DFT results

## Zr3Hf3SiC2N3 (Cm), +1.6% biaxial strain in the (001) plane, other dimensions held
PBEsol results
electronic DOS in a window of about ±0.4 eV centered on the Fermi energy: 0.285 states/eV per atom
strain energy per atom: 10.16 meV/atom
average in-plane normal stress (+ tensile, − compressive): 7.695 GPa

## ScGe2SbS5 (P3m1)
LDA results
remark: doubtful
average electron effective mass: 0.73 m_0

## Si3C (P-4m2)
MACE-MPA-0 (machine-learned potential) results
remark: doubtful: it relaxed to a cell whose proportions differ from the given one's by over 8%
lowest optical-branch frequency at the BZ center (negative for an imaginary mode): 187.4 cm-1

## Ba3TaTi2O9 (P4/mmm), at 3 GPa
PBE results
theoretical energy gap: 0.00 eV